Computed values

DFT (r2SCAN) gives In₈Y (I4/mmm) a mean atoms-in-molecules (AIM) basin volume for Y of 18.4 Å³ and a mean atoms-in-molecules (AIM) basin volume for In of 26.6 Å³.
r2SCAN+rVV10 predicts that HgCaCl₂ (R3̄m) has an avg. Bader charge (Ca) of 1.59 e, an avg. Bader charge (Hg) of 0.01 e and an avg. Bader charge (Cl) of -0.80 e.
DFT (r2SCAN) gives Ni₁₂Y₂P₇ (P3̄) a 4d orbital population per Y atom (occupied states) of 2.5, an EF-referenced center of mass of the occupied Y 4d partial DOS of -3.60 eV, a 3d orbital population per Ni atom (occupied states) of 8.8, an EF-referenced center of mass of the occupied Ni 3d partial DOS of -2.46 eV, a 3p orbital population per P atom (occupied states) of 3.8 and an EF-referenced center of mass of the occupied P 3p partial DOS of -5.35 eV.
DFT (r2SCAN) gives the Mössbauer hyperfine parameters of 119Sn in SnPtEr (P6̄2m) a Sn IS vs. CaSnO₃ or SnO₂ of 1.60 mm/s, a quadrupole splitting ΔEQ of Sn of -0.65 mm/s, a principal EFG component Vzz at the Sn site of 7.32 ×10²¹ V/m² and a Sn quadrupolar asymmetry parameter ηQ of 0.63.
DFT (r2SCAN) predicts that Sn₆Mg₅Y (C2/m) has an imaginary part of the interband dielectric function at 0.5 eV of 104, an imaginary part of the interband dielectric function at 0.75 eV of 49, an imaginary part of the interband dielectric function at 1 eV of 34, an imaginary part of the interband dielectric function at 1.25 eV of 27, an imaginary part of the interband dielectric function at 1.5 eV of 25 and an imaginary part of the interband dielectric function at 2 eV of 22.
r2SCAN+U shifted to the HSE06 gap gives FeMnLa₂O₆ (P1̄) a principal refractive index at 589 nm (53° from b) of 3.57, a refractive index at 589 nm at 13° to the c axis of 3.60 and a refractive index at 589 nm for light polarized at 28° to a of 3.87.
DFT (r2SCAN) gives ReZnSr₂O₆ (P2₁/c) an energy above the ground-state hull of 17 meV/atom, a crystal binding energy relative to isolated atoms of 5.37 eV atom⁻¹, a ρ of 6.99 g cm⁻³ and a formation energy E_f calculated with spin–orbit coupling (SOC) of -2.402 eV atom⁻¹.
DFT (r2SCAN) gives Sn₂Al₃CoSc₃ (P6̄2m) a resistivity–mean free path product along the worst axis of 26.4 ×10⁻¹⁶ Ω m².
DFT (r2SCAN) gives Y₃GeO₇ (C222₁) a 4d orbital population per Y atom (occupied states) of 1.1, a DOS-weighted average of E − E_VBM over occupied Y 4d states of -2.36 eV, a 4s orbital population per Ge atom (occupied states) of 0.6, a DOS-weighted average of E − E_VBM over occupied Ge 4s states of -7.07 eV, a 4p orbital population per Ge atom (occupied states) of 0.9 and a DOS-weighted average of E − E_VBM over occupied Ge 4p states of -4.14 eV.
DFT (r2SCAN) predicts that Pt₃Y₂Si₂ (Pbam) has a volume of 18 Å^3/atom.
DFT (r2SCAN) gives HfZr2Au (P4/mmm) a real part ε1 of the complex permittivity for 633 nm light of -6.4 and an imaginary part of the relative permittivity at 633 nm of 31.
r2SCAN+rVV10 gives SrSb2Te4 (Cmcm) a size of the Sb NMR quadrupolar coupling CQ of 55.9 MHz and a highest Sb NQR frequency of 16.8 MHz.